Computed values

| crystal | symmetry | case | method | remark | isotropic hyperfine parameter a for ¹⁷O [MHz] | electron–nuclear dipolar coupling constant T for ¹⁷O (A∥ = A_iso + 2T) [MHz] | ¹⁷O quadrupole coupling constant [MHz] | ∫(ρ↑ − ρ↓) dV over the atom's Voronoi cell [electrons] |
|---|---|---|---|---|---|---|---|---|
| ferroelectric orthorhombic hafnia | - | complex formed by an O-site vacancy and substitutional Al on the Hf site, charge 0, spin 1/2, on the O site with 4 Hf at a mean 2.18 Å, about C1 symmetry, nucleus: O with 4 Hf at 2.12 to 2.22 Å, 2.21 Å from the atom with the most spin | DD-PBE0 on HSE06 geometries | the electron may be partly the host's own | -13.9 | -3.87 | -1.43 | 0.059 |
| α-Al2O3 | R-3c | Rh on Al's site, charge -1, spin 1/2, about C1 symmetry, nucleus: O with 3 Al at 1.77 to 1.89 Å and 1 Rh at 2.16 Å, 2.16 Å from the atom with the most spin | DD-PBE0 on HSE06 geometries | - | -77.3 | -13.6 | 2.19 | 0.079 |